Simulation summary

* gaseous MoCl2Br2, name: dibromodichloromolybdenum: ωB97M-V//ωB97X-D3(BJ) (remark: the singlet is spin-contaminated, so the true gap is probably about twice this) E_el(S = 0) − E_el(S = 1) 0.32 eV
* gaseous ZrF(NH2), name: amidofluorozirconium: PBE0-D3(BJ)//ωB97X-D3(BJ) (remark: the singlet is spin-contaminated, so the true gap may differ much; a ground state's spin is unsure) E_el(S = 0) − E_el(S = 1) 0.10 eV
* gaseous IrCp(NH3), name: ammine(cyclopentadienyl)iridium: ωB97M-V//ωB97X-D3(BJ) (remark: the singlet is spin-contaminated, so the true gap is probably about twice this) E_el(S = 0) − E_el(S = 1) 0.26 eV
* gaseous MoOS, name: oxosulfidomolybdenum: B2GP-PLYP-D3(BJ)//ωB97X-D3(BJ) (remark: the singlet is spin-contaminated, so the true gap is probably about twice this) E_el(S = 0) − E_el(S = 1) 0.24 eV
* gaseous V(NEtMe)3, name: tris(ethylmethylamido)vanadium: B2GP-PLYP-D3(BJ)//ωB97X-D3(BJ) (remark: the singlet is spin-contaminated, so the true gap is probably about twice this) E_el(S = 0) − E_el(S = 1) 0.45 eV
* gaseous CrOBr⁺, triplet, cation of: bromooxochromium: B2GP-PLYP-D3(BJ)//ωB97X-D3(BJ) (remark: the singlet is spin-contaminated, so the true gap is probably about twice this; a ground state's spin is unsure; spin-contaminated) E_el(S = 0) − E_el(S = 1) -0.43 eV
* gaseous Co(O)H2⁻, triplet, anion of: dihydridooxocobalt: r2SCAN-D4//ωB97X-D3(BJ) (remark: the singlet is spin-contaminated, so the true gap is probably about twice this; a ground state's spin is unsure) E_el(S = 0) − E_el(S = 1) 0.33 eV
* gaseous NbBr2⁺, triplet, cation of: niobium dibromide: PBE0-D3(BJ)//ωB97X-D3(BJ) (remark: the singlet is spin-contaminated, so the true gap is probably about twice this) E_el(S = 0) − E_el(S = 1) 0.34 eV
* gaseous Ir(SiH3), name: (silyl)iridium: ωB97M-V//ωB97X-D3(BJ) (remark: the singlet is spin-contaminated, so the true gap is probably about twice this) E_el(S = 0) − E_el(S = 1) 0.23 eV
* gaseous Nb(SH)3, name: tris(sulfanyl)niobium: PBE0-D3(BJ)//ωB97X-D3(BJ) (remark: the singlet is spin-contaminated, so the true gap is probably about twice this; the neutral has a lower form) E_el(S = 0) − E_el(S = 1) 0.31 eV
* gaseous Rh(C2H4)⁺, triplet, cation of: (ethylene)rhodium: B2GP-PLYP-D3(BJ)//ωB97X-D3(BJ) (remark: the singlet is spin-contaminated, so the true gap is probably about twice this) E_el(S = 0) − E_el(S = 1) 0.37 eV
* gaseous Ta(NMe2)2⁻, triplet, anion of: bis(dimethylamido)tantalum: B2GP-PLYP-D3(BJ)//ωB97X-D3(BJ) (remark: the singlet is spin-contaminated, so the true gap is probably about twice this; spin-contaminated) E_el(S = 0) − E_el(S = 1) 0.13 eV